Simulation summary

* Mo in Im-3m, ordered alloy with W on 1 of 16 Mo sites, neutral Mo15W cell of symmetry Pm-3m: r²SCAN (remark: good to about 1 Å³) volume change per W atom (from the pure host) 0.2 Å³